Computed values

When the (100) surface of BiCrO3 (Pnma) is calculated with band alignment (HSE06, as a correction to r²SCAN+U+rVV10) (remark: about 0.8 eV less on a face of like energy), the hole barrier height Φ_h from GaAs (HSE06, most stable facet) is 0.52 eV and the barrier height min(Φ_e, Φ_h) from GaAs at the HSE06 level is 0.52 eV. When tetragonal Ni8Ga (I4/mmm, No. 139) is calculated with DFT-r2SCAN, the formation energy per atom is -0.10 eV/atom. When a dilute Bi solute in MnCoGe4 (I4/m) is calculated with DFT-r2SCAN, the ΔH_sol(Bi) is 1.27 eV, the solution energy of Bi at the solubility limit is 1.27 eV and the ΔV_rel(Bi) is 13.9 Å³. When Sc6OsO12 (R-3) is calculated with DFT-r2SCAN, the maximum magnetic moment on an individual atom is 0.87 Bohr magnetons and the J_s is 0.00 T.